We ran rMS-RPBEl on CV2 (space group P-3m1) (+2.4% uniaxial strain along [0001]) and found that its computed band gap is 0.00 eV. When unstrained VC0.5 (alloy, orthorhombic, Pbcn) is measured, the band gap is 0 eV (a metal, no gap).